Calculated properties

[DD-PBE0 on HSE06 geometries] diamond cubic elemental silicon in Fd-3m, #227, Tc_Si, charge 0, spin 1/2, about D2d symmetry, nucleus: Si with 4 Si at 2.36 Å, 5.93 Å from the atom with the most spin, mean of 4 alike (remark: the isotropic part lacks core polarization): Si-29 contact hyperfine constant = -1.57 MHz, anisotropic ²⁹Si hyperfine constant b (A∥ = a + 2b) = -0.55 MHz